compound	symmetry	case	functional	remark	result
Zr2N (10-10) surface	P-3m1, No. 164	5.6 Å film	DFT-LDA	-	DOS near E_F (about ±0.2 eV) 1.233 states/eV per atom
PdIn6	P4/mmm, No. 123	neutral In self-interstitial, 28-atom cell	DFT (r2SCAN)	-	DOS near E_F (about ±0.4 eV) 0.426 states/eV per atom
Mg2Ir3Sb	-	(10-10)-cut slab, about 8 Å thick (on the ordered crystal's own axes)	DFT (r2SCAN)	-	vacuum work function 4.16 eV
CaLaCo4	F-43m, No. 216	neutral Co antisite on the Ca site, 24-atom cell, from the pure elements	hybrid DFT (HSE06)	doubtful: it includes the strain energy of another functional's geometry	E_f -3.25 eV
SrPb2O2Cl2	C2/m, No. 12	neutral missing O atom, 28-atom cell	DFT (r2SCAN)	-	calculated largest spacing between adjacent energy levels near the Fermi level 1.486 eV; calculated HOMO-LUMO gap 1.394 eV
ScNi6Ge4	P-6m2, No. 187	In replacing Ge (9-fold site), 1 in 12	PET-MAD-S 1.6 (machine-learned potential)	-	ΔE_sub 1.53 eV
RuNiCu (010) surface	Imm2, No. 44	9.0 Å film	optB86b-vdW	doubtful: it includes the strain energy of another functional's geometry	surface energy 2.44 J/m^2
Ni5Ge2	Cccm	neutral Ni-on-Ge antisite, 28-atom cell	hybrid DFT (HSE06)	-	DOS near E_F (about ±0.4 eV) 0.473 states/eV per atom
LaYNiCu	Amm2, No. 38	-	HISS	-	DOS near E_F (about ±0.4 eV) 0.644 states/eV per atom
CsBi2F7	-	(100) film, about 7 Å thick (on the ordered crystal's own axes), with Br for the outermost F	MS1	-	E_vac − E_VBM 7.25 eV
Mo5S6Se4	Cm	-	PET-MAD-S 1.6+D3(BJ) (machine-learned potential)	-	volume per atom 18.9 Å³ per atom
Mg2MnCl6	-	S replacing Cl (next to 1 Mg and 2 Mn) in a sheet, 1 in 18	vdW-DF-cx	doubtful: it includes the strain energy of another functional's geometry	ΔE_sub 1.80 eV
VMoSi (10-10) surface	P-62m, No. 189	5.7 Å film	hybrid DFT (HSE06)	-	calculated VBM–CBM gap 0.00 eV
Hf3ZrS7Se	P3m1, No. 156	Sn replacing Hf (site 2 of 3), 1 in 12	r2SCAN+D3(BJ)	-	ΔE_sub 4.16 eV
LaPtAl (001) surface	Pnma, No. 62	15.6 Å film	MS-PBEl	-	DOS near E_F (about ±0.2 eV) 0.698 states/eV per atom
Sc3Pt2Ag3 (10-10) surface	P-62m, No. 189	12.5 Å film	rev-vdW-DF2	-	calculated VBM–CBM gap 0.00 eV
Zr3VS8	R-3m, No. 166	-	rVV10	without LO-TO splitting	maximum zone-center phonon frequency (no LO-TO splitting) 323 1/cm
Mg2SiO4	Cmc21, No. 36	Nb replacing Mg (4-fold site), 1 in 12	r2SCAN+rVV10	-	net spin magnetic moment per cell 1 μ_B; maximum spin magnetic moment on a single atom 0.602 μ_B
Pb2OF2 (100) surface	P42/nmc, No. 137	12.3 Å film	DFT (r2SCAN)	-	E_vac − E_VBM 6.59 eV
VHfTaC3	I4mm	-	SevenNet-l3i5 (machine-learned potential)	-	Hill-averaged shear modulus G_H 168.9 GPa; modulus of elasticity (Hill average) 424.3 GPa; elastic stiffness c11 514.5 GPa; elastic stiffness c12 236.3 GPa; elastic stiffness c13 112.6 GPa; elastic stiffness c33 653.6 GPa
D019 WIr3	-	Mn replacing W, 16.7% Mn	PBEsol+DMFT	-	maximum long-time d-shell magnetic moment in the paramagnetic phase 3.658 μ_B; maximum instantaneous local moment of a d shell 3.805 μ_B
Co2NiAl3	Cmmm, No. 65	-	DFT (r2SCAN)	-	density 6.167 g/cm^3; mean nearest-neighbor separation 2.453 Å; mean Ni–neighbor distance (14 nearest neighbors) 2.632 Å
BiSb2Te4	R-3m, No. 166	neutral Sb antisite on the Te site (3-fold site), 28-atom cell, from the pure elements	vdW-DF2	doubtful: it includes the strain energy of another functional's geometry	E_f -0.34 eV
Ba9In4 (101) surface	I4/m, No. 87	5.4 Å film	DFT (PBEsol)	-	DOS near E_F (about ±0.2 eV) 0.985 states/eV per atom